AlTi2C (space group R3m), vanadium at the Ti position (site 1 of 2), on 1 of 14 sublattice sites
functional: r2SCAN
density of electronic states g(E) within roughly 0.4 eV on either side of the Fermi level: 0.409 states/eV per atom

VZnSc2O6 (space group P1), N at the O position (site 3 of 6), on 1 of 18 sublattice sites
functional: r²SCAN+rVV10
remark: doubtful: it includes the strain energy of another functional's geometry
substitutional energy: 3.68 eV

Ge6SSeTe4 (space group P1), neutral Te vacancy (site 1 of 4), 24-atom cell
functional: SCAN+rVV10
calculated widest DOS gap near the Fermi level E_F: 0.265 eV
calculated E_gap (HOMO-LUMO): 0.265 eV

Zn2AuLa8 (space group P-1), neutral missing Zn atom, 33-site supercell, all Δμ = 0 relative to the elemental phases
functional: HSE06
remark: doubtful: it includes the strain energy of another functional's geometry
formation energy E_f: 1.24 eV

Au6PdMg2 (space group C2/m)
functional: r2SCAN
density of electronic states g(E) within roughly 0.4 eV on either side of the Fermi level: 0.276 states/eV per atom

In2Au7MnSb2 (space group I4/mmm), neutral missing In atom, 24-site supercell, all Δμ = 0 relative to the elemental phases
functional: PBEsol
remark: not the ground state
formation energy E_f: 1.35 eV

HfSrP2 (space group R3m), Sb at the P position (6-fold site), on 1 of 14 sublattice sites
functional: HSE06
substitutional energy: 1.45 eV

spinel nickel germanate, Co at the Ge position, on 1 of 8 sublattice sites
functional: r²SCAN+rVV10
remark: doubtful: the run may have ended in a false, metastable or unconverged electronic or spin state
substitutional energy: 3.27 eV

PbK2SSe (space group P-1), neutral S antisite on the Se site, calculated in a cell of 30 atoms
functional: HSE06
greatest distance moved by any host atom: 0.117 angstrom

InCuAu, (001) slab, thickness ≈ 14 Å, indices referred to the ordered cell, Al substituted for the outermost In
functional: HSE06
remark: doubtful
work function: 4.52 eV

Al3Fe8Nb (space group P3m1)
functional: MS-B86bl
density of electronic states g(E) within roughly 0.4 eV on either side of the Fermi level: 0.743 states/eV per atom
spin polarization around the Fermi energy: -2.38 %
largest single-site spin moment (m_max): 2.083 μ_B

Co2Pt2Cu (space group Imm2), (110) surface, 4.3 Å film
functional: SOGGA
work function: 5.27 eV

Pd2BiTe3 (space group P-3m1)
functional: r2SCAN
cell length a: 8.167 angstrom
c lattice constant: 5.326 angstrom

ordered Si0.5Sn0.5 (space group Cm), Al at the Sn position (site 5 of 5), on 1 of 15 sublattice sites
functional: PET-OMat-S (machine-learned potential)
substitutional energy: 0.10 eV

MgSrBa2 (space group P4/mmm), Ca at the Mg position, on 1 of 8 sublattice sites
functional: optPBE-vdW
remark: doubtful: it includes the strain energy of another functional's geometry
substitutional energy: 0.31 eV

NiPtW (space group I4mm), (110) slab, t_film = 9.6 Å
functional: r2SCAN
work function: 4.88 eV